Simulation summary

Si4O5N2 on Si(001), Si dangling bond (backed by three Si, a model of the Pb1 centre) near the interface, 1.0 Å into the Si from interface 2, total charge 0, reaction: Si• + H2O → Si-OH + H
functional: LC-ωPBE
remark: one path at one site in one model; the bonds that change differ from those named; the released atom ends up bonded, not free; not checked against measurements
ETS − E(DB⁰) − E(H2O, gas): 1.35 eV
energy change from the isolated neutral dangling bond and gaseous H2O to the final state: 0.84 eV

a Si dangling bond (backed by two C and one N) near the interface of nitrided SiO2 on 4H-SiC(11-20), 0.6 Å into the 4H-SiC from interface 2, total charge 0, reaction: Si• + H2O → Si-OH + H
functional: LC-ωPBE
remark: one path at one site in one model; the bonds that change differ from those named; an end point may not be fully relaxed; not checked against measurements
ETS − E(DB⁰) − E(H2O, gas): 1.08 eV
energy change from the isolated neutral dangling bond and gaseous H2O to the final state: 0.06 eV